Calculated properties

[r2SCAN meta-GGA] (NH4)3RbSn4Cl8F4 in P1, (010) surface: specific surface energy = 0.13 J m⁻²
[r2SCAN meta-GGA] Rh in No. 162: ΔHf = 0.24 eV/atom